We ran DFT-PBE on an ultrathin sheet of WTeSe (remark: doubtful) and found that its WF is 4.4 eV.